1. monoclinic ordered GeS$_{0.375}$Te$_{0.625}$ [Pm], neutral H interstitial, 32-atom simulation cell, with respect to the elemental phases: LDA (remark: doubtful: it includes the strain energy of another functional's geometry) defect formation energy 0.81 eV
2. monoclinic In$_{3}$B$_{2}$P$_{2}$As$_{3}$ [Cm], Si dopant on an As site (next to 1 B), 1 in every 9 substituted: r2SCAN substitution energy E$_{sub}$ 0.97 eV
3. SrPt2Zn4 [P42/mnm], neutral Pt vacancy, 28-atom cell: HSE06 electronic density of states near the Fermi level (within about 0.4 eV) 0.258 states/eV per atom
4. triclinic Ca$_{5}$Ge$_{3}$O$_{11}$ [P-1], P dopant on an O site (site 4 of 11), 1 in every 22 substituted: PBE0 (remark: doubtful) calculated largest gap near E$_{F}$ 2.603 eV
5. antifluorite dimagnesium silicide, Zr dopant on a Mg site, Zr doping level: 6.25%: r2SCAN+D3(BJ) (remark: doubtful: the moment doesn't fit the electron count, so bands are partly filled on this k-mesh) cell spin magnetic moment 1.617 Bohr magnetons, largest local spin magnetic moment μ$_{spin}$ 0.519 Bohr magnetons
6. orthorhombic CsRbNiCl$_{5}$ [Imm2]: mBJ largest local spin magnetic moment μ$_{spin}$ 1.137 Bohr magnetons
7. tetragonal Nb$_{2}$Mo$_{3}$ [P4/mmm], (110) facet, film 6.7 angstroms in thickness: r2SCAN+SOC work function Φ 4.63 eV
8. monoclinic ordered SrNiSn$_{0.5}$Si$_{0.75}$Ge$_{0.75}$ [Cm]: r2SCAN cell volume per atom 20.3 Å^3/atom
9. tetragonal RbGdTe$_{4}$ [P4/nbm], (100) facet, film 13.5 angstroms in thickness: HSE06 largest local spin magnetic moment μ$_{spin}$ 6.907 Bohr magnetons
10. rhombohedral SnAsTe$_{3}$ [R3m], two-dimensional structure, 2-layer: r2SCAN+rVV10 cleaving energy 0.37 J m⁻²
11. hexagonal Y$_{2}$Pt$_{3}$Cu [P6$_{3}$/mmc], (10-10) facet, film 9.4 angstroms in thickness: HISS electronic density of states near the Fermi level (within about 0.2 eV) 0.383 states/eV per atom
12. orthorhombic VCr$_{3}$ [Cmcm], (001) facet, film 8.1 angstroms in thickness: r2SCAN calculated E$_{g}$ 0.00 eV
13. rhombohedral ordered In$_{0.5}$Al$_{0.5}$As$_{0.5}$Sb$_{0.5}$ [R3m], (11-20) facet, film 8.6 angstroms in thickness: HSE06 surface energy 0.48 J m⁻²
14. cubic NiSeS [P2$_{1}$3], Co dopant on a Ni site, 1 in every 8 substituted: HSE06 (remark: doubtful: it includes the strain energy of another functional's geometry) substitution energy E$_{sub}$ -0.25 eV
15. CoAuIn3 [P3m1], (11-20) surface, 6.7 Å film: optB88-vdW electronic density of states near the Fermi level (within about 0.2 eV) 0.653 states/eV per atom
16. HgZnSe2 [I-42d], Cu substituting for Hg, 1 in 10: r2SCAN+SOC substitution energy E$_{sub}$ 0.61 eV